Calculated properties

We ran DFT (r2SCAN) on BiGaTeO6 (P-31c) and found that its ΔHf is -1.49 eV atom⁻¹.
When GaAl4Sb5 (Imm2) is calculated with r2SCAN+rVV10, the mean sound velocity (Debye average) is 2.98 km s⁻¹, the max. P-wave velocity VP over all directions is 5.01 km s⁻¹, the slowest speed of sound in any crystal direction is 2.25 km s⁻¹, the polycrystalline acoustic impedance is 21.3 MRayl and the Cahill minimum thermal conductivity κ_min at 300 K is 0.56 W/(m·K).